Computed values

O-site Cl (Cl$_{\mathrm{O}}$) (site 5 of 5) in MgSn$_2$O$_5$ (Cmc2$_1$) (5% Cl-doped) was studied in hybrid DFT (HSE06), where its computed largest spacing between adjacent energy levels near the Fermi level equals 3.155 eV and its computed ε(lowest unoccupied) − ε(highest occupied) equals 0.000 eV.

Neutral Cu on the Au site (Cu$_{\mathrm{Au}}$) in AuCu$_3$Sn$_4$ (P-3m1) (48-atom host supercell) was studied in HISS, where its density of states within about 0.4 eV of the Fermi energy equals 0.274 states/eV per atom.

Ga$_3$Al$_2$As$_5$ (I-4m2) was studied in DFT (PBEsol), where its cell volume per atom equals 22.8 Å³ per atom.

Within hybrid DFT (HSE06), MgSnGe$_2$O$_7$ (C2) is found to have a cell parameter a of 6.561 angstrom, a b-axis length of 8.575 angstrom, a unit cell dimension c of 4.903 angstrom and a β angle of the conventional unit cell of 103.5 degrees.

Within DFT (r2SCAN), a neutral vacancy on the Ba sublattice (V$_{\mathrm{Ba}}$) in BaSrMg$_4$ (F-43m) (24-atom host supercell) is found to have a density of states within about 0.4 eV of the Fermi energy of 0.790 states/eV per atom.

Sc$_5$GaN$_6$ (P4/mmm) was studied in WC (remark: doubtful: it includes the strain energy of another functional's geometry), where its E$_f$ equals -1.76 eV/atom.

A neutral vacancy on the Ba sublattice (V$_{\mathrm{Ba}}$) in Ba$_2$Ag$_3$In$_4$Ga (P-4m2) (30-atom host supercell) was studied in WC, where its density of states within about 0.4 eV of the Fermi energy equals 0.554 states/eV per atom.

the TaNb$_2$Mo$_3$(1 0 1) surface (P4/mmm) (6.1 Å slab) was studied in DFT (r2SCAN), where its computed bandgap energy equals 0.00 eV.

Within PBEsol+DMFT, Sc$_2$Co$_6$B (Fm-3m) is found to have a maximum long-time d-shell magnetic moment in the paramagnetic phase of 0.299 Bohr magnetons and a largest instantaneous d-shell moment m$_{inst}$ of 1.436 Bohr magnetons.

Within DFT (r2SCAN), Sn-site Cd (Cd$_{\mathrm{Sn}}$) in Heusler MnCo$_2$Sn (12.5% Cd-doped) is found to have a density of states within about 0.4 eV of the Fermi energy of 0.594 states/eV per atom, a near-E$_F$ spin polarization of -3.45 %, a total magnetic moment per cell of 41.12 Bohr magnetons and a largest on-site spin moment of 3.284 Bohr magnetons.

The (001) surface of Co4Ni5 (I4/mmm) (3.5 Å film) was studied in r2SCAN+rVV10, where its workfunction equals 4.81 eV.

Within hybrid DFT (HSE06), a neutral Rh-on-Fe antisite in Fe2RhPd (P4/mmm) (32-atom cell) (remark: doubtful: the cells may be in different spin or electronic states, so their differences needn't come from the stated change) is found to have a density of states within about 0.4 eV of the Fermi energy of 0.331 states/eV per atom, a near-E$_F$ spin polarization of -4.42 % and a total magnetic moment per cell of 3.584 Bohr magnetons.